* bare Ti(0001) surface, ordered monolayer of the amine C18H39N (R-NH2 → RNH2*, R = octadecyl), 4.49 × 10¹⁴ molecules/cm², 1 per cell: optB88-vdW on rev-vdW-DF2 geometries (remark: this kind of calculation missed its lab check; r2SCAN+rVV10's magnetism here may be an artefact; such changes were mostly too negative; noisy by about 0.05 eV; without spin, though the layer may be magnetic) ΔΦ -2.72 eV
* wurtzite BeO (space group P6<sub>3</sub>mc), substitutional bismuth impurity at the beryllium site (BiBe): r2SCAN with HSE06 band edges highest stable charge q 3 e
* (101) surface of α-cristobalite SiO<sub>2</sub> bearing 2.4 trimethylsiloxy and 2.4 OH groups per square nanometer, Si atom (bonded to 2 Cl, and to O of the surface) of intact adsorbed SiCl2, adsorbed at a surface density of 0.61 × 10¹⁴ per cm²: PBEsol ΔSCF on r2SCAN+rVV10 geometries (remark: not checked against measurements; one of several forms of this termination; at best metastable, as a reacted form is lower) ΔE<sub>B</sub>(Si 2p3/2) relative to Si bound to 2 Cl in SiCl<sub>2</sub>(g) -2.30 eV
* hexagonal C<sub>2</sub>SiTi<sub>3</sub> (space group P6<sub>3</sub>/mmc), iron diffusion by exchange with a vacancy, occupying the Si lattice site, associated with a missing Si atom: PBEsol on r2SCAN geometries (remark: the same calculation in r2SCAN missed its lab check; a lower path may be missing; diffusion in real samples may be far faster) diffusion activation energy at the equilibrium vacancy concentration, bulk Si reference 3.39 eV
* gaseous GeMe2(OMe)2, name: dimethoxydimethylgermane: binary-encounter-Bethe (BEB) theory on G0W0 levels//ωB97X-D3(BJ) (remark: not checked against measurements) incident electron energy at maximum ionization cross section 76 eV
* amorphous InGaZnO<sub>4</sub> slab bearing 6.9 OH per square nanometer of surface, band of the C-C stretch of CH3 bonded to C (mixed with the rock of CH3 bonded to C; the 2nd highest in wavenumber of 3 such; one mode per cell) at the reacting site before the step O-H* + O-SiH2(NHtBu)* → (O)2SiH2* + tBuNH2 (earlier: SiH2(NHtBu)2 binds at O-H and loses NHtBu as tBuNH2), 1.2 nm² per periodic cell: DFT (PBEsol) (remark: one small patch, and a learned potential made the glass) average length of the stretching bonds 1.529 Å
* solid Ta(C5H15N2Si)2(NHtBu)(NtBu) (C5H15N2Si has SMILES CN(C)[N-][Si](C)(C)C), molecular crystal, space group P21/c, 4 formula units per primitive cell, hypothetical packing copied from the Nb analogue, an ordered model of a disordered crystal: r2SCAN+rVV10//rev-vdW-DF2 (remark: the same calculation in rev-vdW-DF2 missed its lab check on differences between like compounds) E<sub>sub</sub> (no ZPE or thermal corrections) 135.7 kJ mol⁻¹, ΔH<sub>sub</sub>(298 K) estimated as ΔE<sub>static</sub> − 2RT 130.8 kJ mol⁻¹
* alpha-Al2O3 (space group R-3c), Pb on Al's site, net spin 1 μB at charge 0 and 0 μB at charge -1: r2SCAN + one-dimensional multiphonon theory with HSE06 coupling (remark: other routes probably dominate; such values missed their lab check badly, and real capture can be far faster) direct multiphonon hole capture cross-section at 300 K, charge state -1 3.8e-23 cm²
* monoclinic O<sub>2</sub>Zr (space group P2<sub>1</sub>/c), substitutional tantalum impurity at the zirconium site neighboring a substitutional silicon impurity at the zirconium site (TaZr–SiZr), defect charge of -1: r2SCAN meta-GGA (remark: such values missed their lab check) initial-state shift in O 1s core-electron binding energy (ΔCEBE) from its perfect-crystal value, for a single atom 3.1 Å from the defect center -0.69 eV, initial-state shift in O 1s core-electron binding energy (ΔCEBE) from its perfect-crystal value, for a single atom 3.2 Å from the defect center 0.12 eV, initial-state shift in O 1s core-electron binding energy (ΔCEBE) from its perfect-crystal value, for a single atom 3.3 Å from the defect center -0.70 eV, initial-state shift in O 1s core-electron binding energy (ΔCEBE) from its perfect-crystal value, for a single atom 3.4 Å from the defect center -0.03 eV, initial-state shift in O 1s core-electron binding energy (ΔCEBE) from its perfect-crystal value, for a single atom 3.5 Å from the defect center -0.03 eV, initial-state shift in O 1s core-electron binding energy (ΔCEBE) from its perfect-crystal value, for a single atom 3.7 Å from the defect center 0.04 eV
* cubic Al<sub>2</sub>Pt (space group Fm-3m), nitrogen interstitial defect (N<sub>i</sub>), at 1 bar N<sub>2</sub>, assuming no compound formation: r2SCAN+rVV10 on rescaled r2SCAN geometries (remark: not checked against measurements; the lowest interstitial has a host atom off its site, which may take a high barrier to reach; in the undisturbed crystal it would dissolve less, bind to vacancies much more strongly and perhaps move faster) base-10 logarithm of the solid solubility of nitrogen at 100 °C in atoms per matrix atom -6.0, base-10 logarithm of the solid solubility of nitrogen at 400 °C in atoms per matrix atom -4.9, base-10 logarithm of the solid solubility of nitrogen at 800 °C in atoms per matrix atom -4.3
* the reaction AlH(CH3)2* → Al(CH3)2* + H* on Al-terminated NiAl(100): optB88-vdW//rev-vdW-DF2 (remark: the same calculation in rev-vdW-DF2 missed its lab check) activation energy from the adsorbed reactant 0.42 eV, E<sub>TS</sub> relative to the gas-phase reactant -1.72 eV
* bare β-Si3N4(0001), surface N atom (bonded to 2 Si, and to Al of the adsorbate; 0.4 Å below the adsorbate-free surface's top heavy atom; one of 3 alike) beside reacted AlEt3 (split into Al (on N) and 3 × C2H5 (on Si)), coverage 0.67 per nm²: HSE06 ΔSCF on r2SCAN+rVV10 geometries (remark: its lab check passed, but had no case like this; the surface is metastable, as it has a lower form; other products may be lower) N 1s BE (vs. E<sub>vac</sub> of the adsorbate-free surface, one-point calibration to experiment) 402.47 eV, N 1s binding energy shift relative to the substrate peak -0.19 eV